Simulation summary

r2SCAN run on NaLa4InGe2Te3 (space group P3m1) finished: energy of formation = -1.23 eV per atom
r2SCANh run on SrCu16Be7SnSi7Te32 (space group P-42m) finished: energy of formation = -0.27 eV per atom
r2SCAN run on Ta2ReCo (space group Fm-3m) finished: energy of formation = -0.32 eV per atom
r2SCAN+rVV10 run on AgInSnSe2S2 (space group Imma) finished: energy of formation = -0.53 eV per atom
r2SCAN+rVV10 run on InTa3Se6 (space group P-62m) finished: energy of formation = -0.84 eV per atom
r2SCAN run on Sr2NiSi2 (space group C2/m) finished: energy of formation = -0.45 eV per atom
r2SCAN run on NaMn4CoBi4 (space group C2/m) finished: energy of formation = -0.04 eV per atom
HSEsol run on BeSi4O9 (space group C2) finished: energy of formation = -2.96 eV per atom
r2SCAN+rVV10 run on Cs3Pd4Sn2 (space group Fmm2) finished: energy of formation = -0.34 eV per atom
r2SCAN run on K12Cd6Te11 (space group P1) finished: energy of formation = -1.00 eV per atom
r2SCAN+rVV10 run on ordered Cd0.5Zn0.5Se (space group P-4m2) finished: energy of formation = -0.76 eV per atom
r2SCAN run on BiTa5N4 (space group P-6m2) finished: energy of formation = -0.77 eV per atom
r2SCAN run on Ag3Cu4O8 (space group P-1) finished: energy of formation = -0.46 eV per atom
HSE06 run on BaCaSiO4 (space group Pnma) finished: energy of formation = -3.13 eV per atom
r2SCAN+rVV10 run on Zn2Be8Se7S3 (space group P2) finished: energy of formation = -0.98 eV per atom
r2SCAN run on Sc2TlB3 (space group P-6m2) finished: energy of formation = -0.68 eV per atom
r2SCAN run on BeGa2O4 (space group Cc) finished: energy of formation = -2.31 eV per atom
r2SCAN run on Zr3AlN (space group Cmcm) finished: energy of formation = -1.09 eV per atom
r2SCAN run on Hf2TaOs4In (space group P4/mmm) finished: energy of formation = -0.44 eV per atom
r2SCAN run on Lu2Ge2O7 (space group Pnma) finished: energy of formation = -2.77 eV per atom
r2SCAN run on Gd8Si8O27 (space group P1) finished: energy of formation = -3.38 eV per atom
r2SCAN+rVV10 run on NaSr4GaAs2Te3 (space group C2/c) finished: energy of formation = -1.49 eV per atom
r2SCAN run on NaY3N3 (space group P4/mmm) finished: energy of formation = -1.49 eV per atom
r2SCAN run on Ca14YRuO4(O2)14 (space group I-4m2) finished: energy of formation = -2.03 eV per atom